crystal; symmetry; system; theory; remark; result
La on the Al site at the 180° domain boundary on the (10-10) plane in wurtzite AlN; -; zigzag inversion domain boundary (IDB*), charge state q = 0, one defect per 185 Å² of wall, planar wall motion; PBEsol on r2SCAN+rVV10 geometries; not checked against measurements; pristine-wall migration barrier for the same area of wall 5.594 eV
WO3; P2_1/c; Sr_{W} defect, Δμi = 0 for all elements, relative to the elemental phases; hybrid DFT (HSE06); "a hybrid suits this metal reservoir poorly; not checked against measurements"; "formation energy with the Fermi level at midgap 6.04 eV; most stable charge state with the Fermi level at midgap 0.00 e; formation energy in the +4 charge state with the Fermi level at the valence band maximum 1.21 eV; formation energy in the +2 charge state with the Fermi level at the valence band maximum 3.19 eV; formation energy in the 0 charge state with the Fermi level at the valence band maximum 6.04 eV; formation energy in the -2 charge state with the Fermi level at the valence band maximum 9.42 eV"
a-In-Zn-O (cation ratio In:Zn = 1:2); -; "Zn atom (bonded to 4 O; 3.05 Å from the defect) at interstitial H (charge +1; as a hydroxyl; nearest metals Zn at 2.3 Å, Zn at 2.4 Å, Zn at 2.6 Å, Zn at 2.6 Å and Zn at 2.6 Å)"; HSE06 on r2SCAN geometries; "such values missed their lab check; a learned potential made the glass"; C_Q(⁶⁷Zn) 28.3 MHz
surface obtained by adsorbing 9.9 HBr per nm² on bare a-Al2O3; -; removal of one surface atom as AlBr3(g), 1.11 nm² slab cell; r2SCAN+rVV10; "not checked against measurements; a rebuilt layer, which a real surface needn't reach; an upper bound; one patch of a glass that a learned potential made"; lowest-energy removal cost among the sites examined, any ligands taken off the surface 1.77 eV